α-Ta2C
functional: HSE06
theoretical bandgap: 0.00 eV
lab value: band gap = 0 eV (a metal, no gap)

In4Ga2Te3Se3 in #156, at p = 4 GPa
functional: HSE06+D3
theoretical bandgap: 0.94 eV